Simulation summary

According to r2SCAN meta-GGA, As1 In1 Na1 Sb3 (Pnma) has an energy of formation of -0.27 eV per atom.
At the AMSET without the carriers' screening of phonons (r2SCAN's bands fitted to HSE06's, with spin-orbit coupling) level, Cu3 La3 Sb4 (I-43d) (temperature: 300, bands: hse06, carriers: electrons, doping: 19) shows a Seebeck coefficient with 10¹⁹ electrons per cm³ at 300 K by AMSET of -193 μV/K, a peak power factor with electrons at 300 K by AMSET of 26.4 μW/(cm K²), a peak power factor with electrons at 300 K by AMSET along the best axis of 26.4 μW/(cm K²), a ratio of the best axis's peak power factor with electrons at 300 K by AMSET to the worst axis's at that doping of 1.0 and a peak figure of merit with electrons at 300 K for an assumed lattice of 0.52.